Crystal	Symmetry	Method	Directionally averaged hole effective mass (harmonic mean) [m₀]
β-Si3N4	P6_3/m, No. 176	RPBE	1.051